r²SCAN predicts that a neutral Al vacancy in MgZr2Al (space group P4/mmm) (36-atom cell, from the pure elements) has a defect formation enthalpy ΔH_f of 3.3 eV. LDA predicts that palladium platinum germanide (PdPtGe) (space group I-4m2, No. 119) has a density of states N(E) averaged over approximately E_F ± 0.2 eV of 0.285 states/eV per atom and a mean Fermi speed of 9.506 10⁵ m/s.